| Crystal | Space group | Theory | Result |
|---|---|---|---|
| orthorhombic cesium gold antimonide Cs2Au3Sb4 | Fmmm | r2SCAN+rVV10 | average Cs Bader charge 0.76 e; average Au Bader charge -0.67 e; average Sb Bader charge 0.13 e |
| tetragonal GaMoSbO6 | P4_2nm | r²SCAN | magnitude of ms(Mo) with SOC 1.05 μ_B |
| orthorhombic potassium yttrium manganese selenide KYMnSe3 | Cmcm | r2SCAN+rVV10 | computed band gap 2.04 eV |
| tetragonal potassium barium bismuth hydride K2BaBiH | P4/mmm | r2SCAN+rVV10 shifted to the HSE06 gap | RI at 589 nm (polarization ⊥ c) 3.30; nc(589 nm) 2.92 |